With DFT (PBEsol), we obtain for the TiTaGe₂ (010) surface in No. 38 (4.5 Å thin film) an average DOS within approximately ±0.2 eV of the Fermi level of 1.021 states/eV per atom.
With DFT (PBEsol), we obtain for neutral interstitial argon (Arᵢ) in Cd₃SSeTe in No. 156 (24-atom simulation cell) a computed gap between the highest occupied and lowest unoccupied levels of 0.000 eV.